crystal; case; functional; remark; result
InGaZnO4 quenched into the amorphous state at 270 K ps⁻¹; "O atom (bonded to 3 In and 1 Zn; 2.59 Å from the defect) at an O vacancy (charge +2; the missing O was bonded to 1 In and 2 Ga; nearest metals Ga at 1.6 Å, Ga at 2.1 Å, In at 2.3 Å, In at 3.3 Å and Zn at 3.6 Å)"; LAK on r2SCAN geometries; "such values missed their lab check; a learned potential made the glass; includes a lasting rearrangement of the glass"; nuclear quadrupole coupling constant C_Q of ¹⁷O -2.36 MHz
monoclinic (P21/c) ZrO2 with Tm on 18.8% of the cation sites and compensating vacancies on 4.69% of the O sites; stress-free, one quasi-random Zr26Tm6O61 cell; DFT (PBEsol); the monoclinic phase is strongly distorted; "average clamped static dielectric constant 20.5; smallest principal static relative permittivity, strain-clamped 18.3; intermediate principal static dielectric constant (strain-clamped) 20.9; ε_max^S (static, largest principal value) 22.2"